Calculated properties

| compound | symmetry | system | method | result |
|---|---|---|---|---|
| CsK2TaTe4 | Pnma | - | r2SCAN+rVV10 | density 4.59 g/cm³; energy above competing phases -2 meV/atom; cohesive energy 3.60 eV/atom |
| Sc2MgAl5 | P4/mmm | (1 1 2) surface plane | r2SCAN+rVV10 | work function 4.20 eV |
| Hf2CCl2 | P-3m1 | - | DFT (r2SCAN) | density 7.92 g/cm³; energy above competing phases -71 meV/atom; cohesive energy 6.26 eV/atom; states at Fermi level 0.23 per eV per atom |
| ScHf2N3 | P-3m1 | (10-12) surface plane | DFT (r2SCAN) | work function 1.93 eV |
| Zr8C3O2 | C2/m | - | DFT (r2SCAN) | computed band gap 0.00 eV |
| MgGa2GeN4 | Cmc2_1 | temperature: 300 | Boltzmann equation in the hybrid HSE06 | mean lattice thermal conductivity in HSE06 at 300 K 88.6 W/(m K); lattice thermal conductivity in its worst direction at 300 K by the Boltzmann equation in HSE06 82.31 W/(m K); ratio of the best direction's lattice thermal conductivity to the worst's at 300 K by the Boltzmann equation in HSE06 1.20; mean width of the phonons, as a share of their frequency, at 300 K by the Boltzmann equation in HSE06 0.41 %; share of the lattice thermal conductivity that is tunnelling between modes at 300 K by the Boltzmann equation in HSE06 0.28 % |
| ZnBe3Se4 | P-43m | temperature: 300 | r2SCAN+rVV10 | lattice thermal conductivity in its best direction at 300 K by the Boltzmann equation in r2SCAN 28.73 W/(m K); mean lattice thermal conductivity with one isotope of each element at 300 K by the Boltzmann equation in r2SCAN 32.78 W/(m K); share of the heat-carrying phonons' scattering that is by four-phonon collisions at 300 K by the Boltzmann equation in r2SCAN 6.4 %; free path beyond which half of the heat is carried at 300 K by the Boltzmann equation in r2SCAN 148.8 nm; lattice thermal conductivity along a at 300 K by the Boltzmann equation in r2SCAN 28.73 W/(m K); lattice thermal conductivity along b at 300 K by the Boltzmann equation in r2SCAN 28.73 W/(m K) |
| Ir6Sn5Bi | P-6 | - | DFT (r2SCAN) | energy of formation -0.12 eV per atom |